DFT results

1. a-InZnO (In:Zn = 1:5), In atom (with a share of the trapped electrons; neighbours O at 2.05, 2.11 and 2.18 Å; nearest metal Zn at 2.73 Å; 1.8 Å from the defect) at an O vacancy (charge 0; the missing O was bonded to 1 In and 3 Zn; nearest metals Zn at 1.7 Å, In at 1.8 Å, Zn at 2.1 Å, Zn at 2.2 Å and Zn at 3.2 Å): DFT-r2SCAN (remark: such values missed their lab check, which had only other elements; a learned potential made the glass; includes a lasting rearrangement of the glass) quadrupole coupling C_Q of ¹¹⁵In 269 MHz, field-gradient asymmetry η 0.44
2. a-InGaZnO (In:Ga:Zn = 2:1:1), In atom (bonded to 4 O at 2.01 to 2.11 Å), melt-quench model no. 8, without defects: LAK on r²SCAN geometries (remark: such values missed their lab check, which had only other elements; a learned potential made the glass) quadrupole coupling C_Q of ¹¹⁵In -186 MHz
3. amorphous In-Ga-Zn oxide (In:Ga:Zn = 2:1:3), In atom (bonded to 6 O at 2.13 to 2.25 Å), defect-free, quenched sample 3: r²SCAN with semicore states (remark: such values missed their lab check, which had only other elements; a learned potential made the glass) quadrupole coupling C_Q of ¹¹⁵In 168 MHz
4. a-InGaZnO (In:Ga:Zn = 4:1:1), In atom (bonded to 6 O; to 5 O without the defect; 2.53 Å from the defect) at interstitial H (charge -1; as a hydroxyl; nearest metals In at 2.5 Å, In at 2.7 Å, In at 2.8 Å, In at 3.2 Å and In at 3.3 Å): DFT-r2SCAN (remark: such values missed their lab check, which had only other elements; a learned potential made the glass; metals trap two of the electrons, and in HSE06 such forms are almost never as stable as charge +1; includes a lasting rearrangement of the glass) quadrupole coupling C_Q of ¹¹⁵In -184 MHz, field-gradient asymmetry η 0.79
5. a-InGaZnO (In:Ga:Zn = 3:1:1), In atom (bonded to 5 O; 3.91 Å from the defect) at interstitial H (charge -1; as H on metal; nearest metals In at 1.8 Å, In at 1.9 Å, In at 3.1 Å, In at 3.3 Å and Ga at 3.4 Å): HSE06 on r²SCAN geometries (remark: such values missed their lab check, which had only other elements; a learned potential made the glass; usually not the lowest form at this charge) quadrupole coupling C_Q of ¹¹⁵In 257 MHz
6. a-InZnO (In:Zn = 5:1), In atom (bonded to 5 O; 3.02 Å from the defect) at interstitial H (charge +1; as a hydroxyl; nearest metals Zn at 2.5 Å, Zn at 2.5 Å, In at 2.7 Å, In at 2.7 Å and In at 2.8 Å): HSE06 on r²SCAN geometries (remark: such values missed their lab check, which had only other elements; a learned potential made the glass) quadrupole coupling C_Q of ¹¹⁵In -257 MHz
7. a-InGaZnO (In:Ga:Zn = 1:2:1), In atom (with a share of the trapped electrons; neighbours O at 2.25, 2.26, 2.29 and 2.61 Å; nearest metal Ga at 2.73 Å; 2.8 Å from the defect) at interstitial H (charge -1; as a hydroxyl; nearest metals Ga at 2.5 Å, Ga at 2.5 Å, Ga at 2.8 Å, In at 2.8 Å and In at 3.0 Å): HSE06 on r²SCAN geometries (remark: such values missed their lab check, which had only other elements; a learned potential made the glass; it may ionize in a larger cell; metals trap two of the electrons, and in HSE06 such forms are almost never as stable as charge +1; includes a lasting rearrangement of the glass) quadrupole coupling C_Q of ¹¹⁵In -336 MHz, field-gradient asymmetry η 0.75
8. amorphous In-Ga oxide (In:Ga = 1:2), In atom (neighbours O at 2.08, 2.10, 2.14, 2.17 and 2.34 Å; nearest metal Ga at 2.98 Å; 2.14 Å from the defect) at an O vacancy (charge +2; the missing O was bonded to 2 In and 1 Ga; nearest metals Ga at 2.0 Å, In at 2.1 Å, In at 2.5 Å, In at 3.0 Å and In at 3.2 Å): HSE06 on r²SCAN geometries (remark: such values missed their lab check, which had only other elements; a learned potential made the glass) quadrupole coupling C_Q of ¹¹⁵In 326 MHz, field-gradient asymmetry η 0.24